Simulation summary

Be3ZnO4 in I-42m, +1.5% biaxial strain in the (001) plane by DFT-PBE => mean atomic volume 8.3 Å³ per atom
WSiC2 in P-4m2 by SCAN => mean atomic volume 11.7 Å³ per atom
CuAsBr4 in C2/m, at 1 GPa by PBE+D3(BJ) => cell parameter a 12.15 Å, unit-cell edge length b 3.737 Å, c lattice constant 6.612 Å, mass density 5.119 g/cm^3, average nearest-neighbor distance 2.629 Å, shortest Br–X distance (X in the first shell) 2.595 Å
InGaAs2 in Pmn21 by DFT (r2SCAN) => electron effective mass m* 0.03 m_e